Within DFT-LDA, the Nb_Mo defect in D019 MoIr3 (Nb doping level: 25%) is found to have a density of states N(E) averaged over approximately EF ± 0.4 eV of 0.574 states/eV per atom. Within DFT-LDA, a neutral Y vacancy in Y2Fe3Al [R-3m] (24-atom cell) is found to have a density of states N(E) averaged over approximately EF ± 0.4 eV of 1.104 states/eV per atom, a spin polarization near EF of -38.46 % and a largest single-site spin moment (m_max) of 1.990 μ_B.